First-principles data

[HSE06 hybrid DFT] Ca3Cu2Mg2P4 (P-3m1), neutral vacant Ca site (Va_{Ca}) (12-fold site), 33-atom supercell: calculated width of the largest electronic gap close to EF = 0.864 eV, calculated ε(lowest unoccupied) − ε(highest occupied) = 0.000 eV
[DFT (PBEsol)] Al2Cs2O7Sb2 (P-3m1): calculated width of the largest electronic gap close to EF = 3.579 eV, calculated ε(lowest unoccupied) − ε(highest occupied) = 3.579 eV
[DD-RSH-CAM] GeS2 (Fdd2): calculated width of the largest electronic gap close to EF = 4.511 eV, calculated ε(lowest unoccupied) − ε(highest occupied) = 4.511 eV; vs lab value: GeS2 (phase not stated): band gap 3.4 eV
[DFT-LDA] Al7P2As5 (Imm2), Si substituting for As (site 3 of 3), 1 in 10: calculated width of the largest electronic gap close to EF = 0.811 eV, calculated ε(lowest unoccupied) − ε(highest occupied) = 0.000 eV
[DFT (PBEsol)] paratellurite (tellurium dioxide), Re atom occupying a Te lattice site (Re_{Te}), substituted fraction x = 1/8 (remark: doubtful): calculated width of the largest electronic gap close to EF = 0.809 eV; vs lab value: undoped TeO2 (α, P41212): optical gap 3.75 eV
[HSE06 hybrid DFT] SrIn2O4 (strontium indate) (Fd-3m), N atom occupying an O lattice site (N_{O}), substituted fraction x = 1/16: calculated width of the largest electronic gap close to EF = 2.263 eV, calculated ε(lowest unoccupied) − ε(highest occupied) = 2.263 eV, total spin magnetic moment of the cell = 1 μ_B, highest spin moment of any atom = 0.574 μ_B; vs lab value: undoped SrIn2O4 (tunnel structure, Pnma): band gap 3.6 eV
[r²SCAN+D4] AuGaSe2 (P4_2/m), I atom occupying a Se lattice site (I_{Se}), substituted fraction x = 1/16: calculated width of the largest electronic gap close to EF = 1.717 eV, calculated ε(lowest unoccupied) − ε(highest occupied) = 0.095 eV
[HSE06 hybrid DFT] Ge11Si5 (Cm), P atom occupying a Ge lattice site (P_{Ge}) (site 8 of 11), substituted fraction x = 1/33 (remark: doubtful): calculated width of the largest electronic gap close to EF = 0.653 eV
[HSE06 hybrid DFT] AgF4Na (Fmmm), Mg atom occupying a Na lattice site (Mg_{Na}), substituted fraction x = 1/4: calculated width of the largest electronic gap close to EF = 3.244 eV, calculated ε(lowest unoccupied) − ε(highest occupied) = 0.000 eV, total spin magnetic moment of the cell = 1 μ_B, highest spin moment of any atom = 0.325 μ_B
[AM05] Mg2N4SiTi (Pmn2_1): calculated width of the largest electronic gap close to EF = 2.634 eV, calculated ε(lowest unoccupied) − ε(highest occupied) = 2.634 eV
[HSE06 hybrid DFT] Cu2LuO2ScSe2 (P4mm), neutral vacant Cu site (Va_{Cu}), 32-atom supercell (remark: doubtful: the run may have ended in a false, metastable or unconverged electronic or spin state): calculated width of the largest electronic gap close to EF = 2.188 eV, calculated ε(lowest unoccupied) − ε(highest occupied) = 0.000 eV
[TPSSh] CaN4SrTi2 (P4mm): calculated width of the largest electronic gap close to EF = 1.583 eV, calculated ε(lowest unoccupied) − ε(highest occupied) = 1.583 eV
[HSE06 hybrid DFT] 4H-germanium (P6_3/mmc): calculated width of the largest electronic gap close to EF = 0.649 eV, calculated ε(lowest unoccupied) − ε(highest occupied) = 0.649 eV
[GW (G₀W₀@r²SCAN)] Mg2V2O7 (P-1): calculated width of the largest electronic gap close to EF = 4.974 eV, calculated ε(lowest unoccupied) − ε(highest occupied) = 4.974 eV
[vdW-DF3-opt2] Cu3NbS3Se (R3m), neutral vacant S site (Va_{S}), 32-atom supercell: calculated width of the largest electronic gap close to EF = 1.120 eV, calculated ε(lowest unoccupied) − ε(highest occupied) = 1.120 eV
[DFT (PBEsol)] Cd3Hg2Se2Te3 (Cm), neutral vacant Te site (Va_{Te}) (next to 4 Cd), 30-atom supercell: calculated width of the largest electronic gap close to EF = 0.705 eV, calculated ε(lowest unoccupied) − ε(highest occupied) = 0.705 eV
[HSE06 hybrid DFT] LaO2TeY (I4mm): calculated width of the largest electronic gap close to EF = 2.245 eV, calculated ε(lowest unoccupied) − ε(highest occupied) = 2.245 eV
[r²SCAN+D3(BJ)-ATM] MoS10W4 (R3m), neutral vacant S site (Va_{S}) (site 8 of 10), 45-atom supercell: calculated width of the largest electronic gap close to EF = 0.566 eV, calculated ε(lowest unoccupied) − ε(highest occupied) = 0.566 eV
[WC] Ba3SSe2 (P-3m1), neutral antisite S on the Se sublattice (S_{Se}), 24-atom supercell: calculated width of the largest electronic gap close to EF = 1.885 eV, calculated ε(lowest unoccupied) − ε(highest occupied) = 1.885 eV
[mBJ] O4SbSc (I4_1md), Ge atom occupying a Sb lattice site (Ge_{Sb}), substituted fraction x = 1/4: calculated width of the largest electronic gap close to EF = 2.199 eV, calculated ε(lowest unoccupied) − ε(highest occupied) = 0.074 eV
[PBE0] Al3In2P5 (Cm), neutral vacant Al site (Va_{Al}) (site 2 of 3), 30-atom supercell (remark: doubtful: the moment doesn't fit the electron count, so bands are partly filled on this k-mesh): calculated width of the largest electronic gap close to EF = 1.308 eV, calculated ε(lowest unoccupied) − ε(highest occupied) = 0.000 eV, total spin magnetic moment of the cell = 2 μ_B, highest spin moment of any atom = 0.271 μ_B
[HSE06+D3(BJ)] In8SSe7 (P3m1): calculated width of the largest electronic gap close to EF = 1.179 eV, calculated ε(lowest unoccupied) − ε(highest occupied) = 1.179 eV
[HSE06+SOC] BaSnF6 (barium hexafluorostannate) (Fm-3m), neutral vacant F site (Va_{F}), 32-atom supercell: calculated width of the largest electronic gap close to EF = 3.836 eV, calculated ε(lowest unoccupied) − ε(highest occupied) = 1.944 eV, total spin magnetic moment of the cell = 1 μ_B, highest spin moment of any atom = 0.408 μ_B, maximum on-site orbital magnetic moment (absolute value) = 0.003 μ_B
[DD-PBE0] AlGaIn4N6 (P3), neutral interstitial N (N_{i}), 36-atom supercell (remark: doubtful): calculated width of the largest electronic gap close to EF = 0.564 eV